Calculated properties

PBEsol on r2SCAN geometries gives Ru at an Ti site in a-TiB₂ (mean over sites) (remark: not checked against measurements; a learned potential made the glass; some hops differ from the host atom's; sites were chosen for an easy hop of the host's atom) an attractive interaction energy with a neighbouring Ti vacancy (negative if repulsive) of 0.01 eV and an excess activation energy of vacancy-mediated hopping over Ti's own (hop barrier difference less vacancy binding) of -0.09 eV.
ωB97M-V//ωB97X-D3(BJ) predicts that the gas-phase reaction CFCl⁻ → CF⁻ + Cl (remark: not checked against measurements) has an energy of dissociation at 0 K of 4.00 eV.
scalar-relativistic MP2 predicts that the zinc–tantalum neutral-atom pair in isolation (lowest electronic state found, relative to the separate atoms) (remark: not checked against measurements; lacks spin-orbit coupling, which matters here) has an E_int at R = 1.6 Å of 11.73 eV, an E_int at R = 1.8 Å of 5.216 eV, an E_int at R = 2 Å of 2.185 eV, an E_int at R = 2.2 Å of 0.693 eV, an E_int at R = 2.4 Å of 0.125 eV and an E_int at R = 2.6 Å of -0.052 eV.
r2SCAN+rVV10 predicts that one Ni atom on a freestanding ML h-BN membrane with a tetra-vacancy (N site and its three nearest-neighbour sites empty) (where it lands) has a q_Bader(Ni) of 1.04 e, a Hirshfeld magnetic moment of Ni of 0.55 μ_B, a M_tot of 2 μ_B and a shortest Ni–N distance d_min of 1.71 angstrom.
r2SCAN with semicore states predicts that a Zn atom (bonded to 5 O at 2.02 to 2.15 Å) in amorphous form of InGaZnO₄ (defect-free, quenched sample 5) (remark: such values missed their lab check; a learned potential made the glass) has a ⁶⁷Zn NQCC (C_Q) of 4.2 MHz.
r2SCAN-D4//ωB97X-D3(BJ) predicts that electron-impact cracking of WCl₄(OH) gas to WCl₄⁺ + OH + 2e⁻ (remark: not checked against measurements) has a thermochemical threshold Eth(0 K) of 11.56 eV.
PBEsol predicts that La/Ta co-doped tetragonal HfO₂ (P42/nmc) with 6.25% La and 6.25% Ta on the cation sites (clamped to the polar phase's (001) plane at -2% biaxial strain, in its own lowest orientation, one quasi-random Hf28La2Ta2O64 cell) (remark: the same calculation in r2SCAN+rVV10 missed its lab check; the tetragonal cell is distorted, and is tetragonal only on average) has a ⟨ε^S⟩, static relative permittivity of 27.8, an out-of-plane static dielectric constant at fixed strain, with the fourfold axis along the film normal of 19.6, a lowest principal static dielectric constant at constant strain of 19.5, an intermediate principal clamped static permittivity ε^S of 30.1 and a maximum principal value of the clamped static dielectric tensor (constant strain) of 33.7.
r²SCAN predicts that an iridium-for-aluminum substitution in α-Al₂O₃ (net spin 2 μB at charge -2 and 1 μB at charge -3) (remark: one charge is never the lowest (negative U); the spin is unsure; one vibration describes it poorly; from an extrapolated curve; such values missed their lab check) has a S (q = -3, from the q = -2 geometry) of 92.
r2SCAN on HSE06 geometries predicts that sulfur on a lattice site adjacent to a single vacancy in c-Si (charge +1, spin 1/2, about Cs symmetry) has a combined contribution of all sulfur atoms to the net spin magnetisation of 0.01 electrons and a combined contribution of all silicon atoms to the net spin magnetisation of 0.99 electrons.
rev-vdW-DF2 predicts that a parallel bilayer of WSi2N4 on MoSi2N4 midway between AbBcBbA BcCaCcB and AbBcBbA CaAbAaC stacking (sites lettered from the bottom, anions in capitals, strained to a common lattice) (remark: not checked against measurements; sensitive to the choice of valence shells) has an energy relative to AbBcBbA BcCaCcB stacking of 11.45 meV per unit cell and a van der Waals gap (distance between facing atomic planes) of 3.079 angstrom.
HSE06 gives a boron-for-silicon substitution adjacent to a hydrogen interstitial in α-quartz O₂Si in P3₂21 (charge -1, spin 1/2, about C1 symmetry, nucleus: O with 2 Si at 1.60 to 1.63 Å, 2.35 Å from the atom with the most spin) (remark: this charge is never the stable one) an isotropic hyperfine interaction with the oxygen-17 nucleus of -28.0 MHz, an A_dip(¹⁷O) (A∥ = A_iso + 2A_dip) of -3.99 MHz, a ¹⁷O nuclear quadrupole coupling e²Qq/h of -5.72 MHz, an EFG asymmetry (Vxx − Vyy)/Vzz of 0.10, a N↑ − N↓ in the atom's Voronoi cell of 0.023 electrons and an integrated s spin density inside the atomic PAW sphere of 0.003 electrons.
PBE0-D3(BJ) predicts that the gas-phase reaction EtCpH → cyclo[C(CHCH3)CHCHCHCH] + H2 (EtCpH: 1-ethylcyclopentadiene) (remark: the same calculation in ωB97M-V missed its lab check on main-group barriers) has an activation enthalpy at 298 K (one step) of 381.1 kJ/mol and an activation entropy at 298 K and 1 bar (one step) of 6 J/(mol K).